DFT results

Cu(111) under a methylated silica monolayer that faces it with 2 metal-bound oxygens and 2 hydroxyl groups per Si8O12 cell, simplified model of a low-permittivity dielectric / r²SCAN (remark: not checked against measurements; an idealized interface) / energy gained as the hydroxylated monolayer bonds to the metal and releases H2 (positive if favorable): 0.097 J/m²
Rh(111) under a methylated silica monolayer that faces it with 4 metal-bound oxygens per Si8O12 cell, simplified model of a low-permittivity dielectric / RPA (remark: not checked against measurements; an idealized interface; sensitive to the k-points) / energy gained as the hydroxylated monolayer bonds to the metal and releases H2 (positive if favorable): 0.004 J/m²